compound; space group; theory; bulk elastic modulus [GPa]
HfTaFeCoAs₂; Pmn2₁; DFT (r2SCAN); 189
Pt₆₃Bi; Fm3̄m; DFT (r2SCAN); 258
TcSi; Pm3̄m; DFT (r2SCAN); 268
HgZn₃Te₄; I4̄2m; DFT (r2SCAN); 47
Sc₈C₃O₅; P4₁32; DFT (r2SCAN); 179
Cs₂Li₃WAs₃Se; Pc; DFT (r2SCAN); 23
La22EuThCu24Bi32; I-4; r²SCAN+rVV10; 71
Mg₂BeZn₃P₄; P3̄m1; DFT (r2SCAN); 83
LaMoO₄; P2₁/c; r²SCAN+U; 124
Hf₂GeO₆; C2/c; DFT (r2SCAN); 215
MgPdTeO₆; P321; DFT (r2SCAN); 158
MoAs (molybdenum monoarsenide); P6̄m2; DFT (r2SCAN); 196